DFT results

HSE06 hybrid DFT run on K2P3 (Fmmm) finished: calculated min. direct gap = 1.28 eV
HSE06 hybrid DFT run on Mn2Mo3O8 (P3m1) finished: calculated min. direct gap = 2.64 eV